Relaxed structures from a DFT study of the aqueous equilibrium [Ag(C3H2O4)(H2O)]⁻ + C3H2O4²⁻ ⇌ [Ag(C3H2O4)2]³⁻ + H2O; ligand, in any protonation state: malonate

They can include metastable forms and fragments. Learned potentials proposed many of the starting structures.

A dissolved species (1 Ag, 6 C, 6 H and 9 O atoms, charge -3, singlet), relaxed in B3LYP-D4 in a continuum of water:
22
pbc="F F F"
Ag -0.242 0.844 -0.512
O 4.426 -1.994 0.196
C 3.343 -1.503 -0.207
O 2.776 -1.818 -1.3
C 2.654 -0.432 0.652
C 2.87 0.962 0.046
O 1.859 1.62 -0.367
O 4.045 1.397 -0.016
H 1.582 -0.656 0.724
H 3.093 -0.435 1.659
O -1.48 -0.563 1.028
C -2.693 -0.275 1.267
O -3.527 -1.075 1.762
C -3.173 1.143 0.911
C -3.378 1.297 -0.604
O -2.341 1.377 -1.338
O -4.551 1.327 -1.049
H -2.404 1.861 1.232
H -4.115 1.353 1.43
O 0.307 -1.171 -2.069
H -0.272 -1.857 -1.706
H 1.221 -1.402 -1.739

A dissolved species (1 Ag, 6 C, 4 H and 8 O atoms, charge -3, singlet), relaxed in B3LYP-D4 in a continuum of water:
19
pbc="F F F"
Ag -0.063 -0.578 0.112
O -3.418 0.274 3.443
C -2.659 0.716 4.345
O -2.973 0.854 5.56
C -1.221 1.136 3.967
C -0.901 0.934 2.496
O -0.46 -0.231 2.176
O -1.087 1.86 1.681
H -1.104 2.198 4.231
H -0.528 0.553 4.592
O 3.325 -1.59 -3.113
C 2.631 -1.464 -4.157
O 2.966 -1.86 -5.308
C 1.253 -0.772 -4.053
C 0.921 -0.306 -2.648
O 0.329 -1.166 -1.897
O 1.24 0.843 -2.278
H 0.495 -1.487 -4.409
H 1.257 0.086 -4.741

A dissolved species (1 Ag, 6 C, 4 H and 8 O atoms, charge -3, singlet), relaxed in B3LYP-D4 in a continuum of water:
19
pbc="F F F"
Ag -1.158 1.095 0.09
O -0.604 1.972 2.059
C 0.476 1.653 2.664
O 0.889 2.247 3.686
C 1.305 0.493 2.102
C 2.045 0.896 0.811
O 3.295 1.027 0.867
O 1.348 1.076 -0.231
H 2.03 0.166 2.855
H 0.626 -0.339 1.861
O -2.409 0.573 -1.654
C -2.177 -0.478 -2.348
O -3.039 -1.003 -3.09
C -0.789 -1.104 -2.273
C -0.479 -1.87 -0.969
O 0.537 -2.615 -0.993
O -1.226 -1.697 0.034
H -0.031 -0.307 -2.352
H -0.639 -1.788 -3.119

A dissolved species (1 Ag, 6 C, 4 H and 8 O atoms, charge -3, singlet), relaxed in B3LYP-D4 in a continuum of water:
19
pbc="F F F"
Ag -0.791 0.768 -0.102
O -1.819 2.072 1.347
C -1.205 2.726 2.26
O -1.766 3.585 2.975
C 0.286 2.444 2.472
C 1.139 3.03 1.328
O 1.812 4.065 1.57
O 1.104 2.437 0.209
H 0.435 1.353 2.491
H 0.604 2.875 3.428
O -1.703 -3.686 -1.802
C -0.636 -3.854 -2.451
O -0.412 -4.803 -3.252
C 0.505 -2.827 -2.281
C 0.21 -1.767 -1.233
O -0.375 -0.705 -1.649
O 0.521 -1.974 -0.039
H 1.416 -3.381 -2.009
H 0.676 -2.358 -3.262

A dissolved species with 12 outer waters (1 Ag, 6 C, 28 H and 20 O atoms, charge -3, singlet), relaxed in B3LYP-D4 in a continuum of water:
55
pbc="F F F"
Ag -0.133 -1.728 0.473
O -3.712 0.495 3.591
C -2.756 1.249 3.912
O -2.884 2.479 4.195
C -1.349 0.641 3.965
C -0.875 0.187 2.585
O -0.725 -1.074 2.418
O -0.656 1.035 1.694
H -0.641 1.389 4.344
H -1.369 -0.219 4.647
O 4.041 -2.751 -3.871
C 2.915 -2.207 -4.055
O 2.73 -1.182 -4.773
C 1.704 -2.808 -3.354
C 1.412 -2.153 -2.008
O 0.352 -2.582 -1.422
O 2.158 -1.28 -1.531
H 1.86 -3.882 -3.171
H 0.807 -2.702 -3.982
O -4.917 3.994 3.251
H -4.198 3.442 3.659
H -5.072 4.718 3.877
O 4.53 0.182 -1.812
H 5.113 -0.187 -2.51
H 3.73 -0.384 -1.824
O 4.67 0.308 -5.932
H 4.853 -0.055 -6.811
H 3.959 -0.276 -5.555
O -1.278 -4.53 -2.447
H -1.948 -4.664 -1.762
H -0.686 -3.828 -2.084
O -3.215 -2.2 3.228
H -2.288 -2.085 2.945
H -3.486 -1.264 3.384
O -1.099 3.686 2.261
H -0.881 2.761 1.987
H -1.644 3.532 3.056
O 0.446 0.286 -4.491
H 1.258 -0.266 -4.621
H 0.192 0.562 -5.384
O -6.267 1.492 3.287
H -6.06 2.447 3.252
H -5.372 1.095 3.413
O 4.462 -4.148 -1.558
H 5.194 -4.753 -1.745
H 4.303 -3.676 -2.412
O -3.407 4.631 0.94
H -2.543 4.311 1.285
H -4.014 4.474 1.695
O 6.11 -0.971 -3.874
H 5.836 -0.406 -4.628
H 5.435 -1.694 -3.905
O -1.244 3.784 5.978
H -1.811 3.28 5.348
H -1.537 3.495 6.855

A dissolved species with 12 outer waters (1 Ag, 6 C, 28 H and 20 O atoms, charge -3, singlet), relaxed in B3LYP-D4 in a continuum of water:
55
pbc="F F F"
Ag -0.236 0.804 0.866
O -1.183 2.527 1.713
C -0.696 3.645 2.093
O -1.422 4.594 2.473
C 0.818 3.808 2.133
C 1.518 3.322 0.861
O 2.446 2.468 0.991
O 1.136 3.81 -0.234
H 1.186 3.248 3.004
H 1.063 4.869 2.279
O 0.054 -4.32 -0.562
C 0.658 -3.55 -1.363
O 0.355 -3.408 -2.581
C 1.828 -2.737 -0.802
C 1.343 -1.697 0.203
O 0.479 -0.866 -0.246
O 1.784 -1.697 1.371
H 2.535 -3.416 -0.309
H 2.34 -2.208 -1.616
O 1.821 -2.002 -4.4
H 2.354 -2.676 -4.845
H 1.313 -2.5 -3.711
O -0.236 0.263 -2.704
H 0.385 1.026 -2.658
H 0.015 -0.281 -1.93
O 3.458 0.847 -0.926
H 3.13 1.465 -0.221
H 4.398 1.056 -1.027
O 1.647 2.311 -2.479
H 1.443 2.891 -1.702
H 2.365 1.739 -2.128
O 0.937 -4.45 2.058
H 0.597 -4.472 1.131
H 1.348 -3.568 2.106
O -2.184 -5.638 -1.371
H -2.181 -5.412 -2.327
H -1.366 -5.179 -1.046
O -0.473 7.022 3.319
H -1.256 7.455 3.687
H -0.796 6.139 3.014
O -1.675 -4.595 -3.924
H -0.912 -4.178 -3.443
H -1.269 -5.215 -4.548
O -4.149 4.723 2.611
H -4.426 5.321 1.901
H -3.163 4.679 2.537
O -4.342 -4.477 -0.15
H -3.569 -4.91 -0.593
H -4.89 -5.212 0.163
O 2.303 0.539 2.975
H 2.382 1.274 2.324
H 2.083 -0.244 2.425
O -3.919 2.014 1.793
H -4.23 2.904 2.06
H -2.946 2.144 1.75

A dissolved species with 12 outer waters (1 Ag, 6 C, 32 H and 22 O atoms, charge -3, singlet), relaxed in B3LYP-D4 in a continuum of water:
61
pbc="F F F"
Ag 0.193 -0.867 0.979
O 2.387 3.078 0.709
C 1.857 1.941 0.537
O 0.865 1.521 1.192
C 2.451 1.034 -0.546
C 3.115 -0.229 0.011
O 2.369 -1.116 0.546
O 4.357 -0.356 -0.085
H 3.178 1.594 -1.141
H 1.622 0.715 -1.196
O -3.99 -1.477 1.132
C -2.909 -0.852 1.239
O -1.849 -1.362 1.74
C -2.848 0.597 0.776
C -2.048 0.836 -0.507
O -1.375 -0.114 -0.999
O -2.092 1.997 -0.998
H -2.368 1.204 1.561
H -3.862 0.992 0.627
O -1.786 -2.741 -1.718
O 2.271 -3.856 0.732
H -1.709 -1.836 -1.344
H -1.478 -2.638 -2.647
H 1.39 -4.015 0.313
H 2.425 -2.889 0.638
O -4.318 -4.122 1.725
H -4.193 -3.163 1.498
H -4.518 -4.553 0.881
O -3.184 4.141 0.289
H -3.923 4.423 -0.269
H -2.82 3.34 -0.166
O 6.018 1.624 -1.059
H 5.403 0.93 -0.722
H 5.55 2.469 -0.881
O 1.081 -4.103 3.274
H 0.139 -4.131 3.013
H 1.561 -4.014 2.419
O -0.276 -4.426 -0.155
H -0.744 -4.333 0.708
H -0.767 -3.816 -0.758
O 1.447 5.049 2.325
H 1.801 4.31 1.763
H 2.074 5.127 3.059
O -0.815 -2.22 -4.3
H -0.493 -1.318 -4.038
H -1.533 -2.058 -4.93
O 0.106 0.11 -3.256
H -0.165 1.004 -3.556
H -0.383 0.031 -2.397
O 4.586 3.987 -0.554
H 3.774 3.641 -0.094
H 5.013 4.565 0.096
O -0.622 3.147 2.817
H -0.113 2.525 2.243
H -0.048 3.94 2.809
O -1.579 -3.975 2.266
H -2.499 -4.301 2.16
H -1.686 -2.998 2.115
O -0.959 2.705 -3.376
H -1.699 2.856 -3.984
H -1.384 2.443 -2.518
